Computed values

Compound; Space group; Theory; Result
CrMnPt2; P4/mmm; r2SCAN; mean atomic volume 14 A^3/atom
H3NY2; I-42d; r2SCAN; "density ρ 4.20 g cm⁻³; energy relative to competing phases 59 meV per atom; E_coh per atom 4.41 eV per atom"